Simulation summary

crystal & symmetry & method & remark & result \\
\hline
DyRu2B & P6222 & DFT-r2SCAN & - & average volume per atom 15.3 Å^3/atom \\
LuAl3C3 & Pbca & r2SCAN+rVV10 & - & shear modulus 153 GPa; modulus of elasticity 356 GPa \\
MnSb2O6 & P321 & DFT-HSE06 & - & thermal-conductivity-weighted median phonon mean free path at room temperature from HSE06 BTE calculations 80.1 nm; relative contribution of four-phonon processes to the scattering of heat-carrying modes at room temperature, from the Boltzmann transport equation with HSE06 3.5 % \\
Y2B4C & Pbam & DFT-r2SCAN & - & average volume per atom 11.5 Å^3/atom \\
CrVO4-type InPO4 & - & DFT-HSE06 & without LO-TO splitting & top zone-centre optical mode 1183 cm^-1 \\
Sr3Al2As4 & Pnma & HSEsol & - & average volume per atom 25.8 Å^3/atom \\
Nd3FeO6 & Cmc21 & r2SCAN+U & 4f moments left out & maximum atomic magnetic moment μ_max 3.74 Bohr magnetons; volume magnetization μ_0M 0.39 T; energy of the lowest non-ferromagnetic order relative to the ferromagnetic state 1 meV per magnetic atom \\
AuSbS & Pca21 & perturbation theory (r2SCAN) & - & AMSET input high-frequency relative permittivity 14.1 \\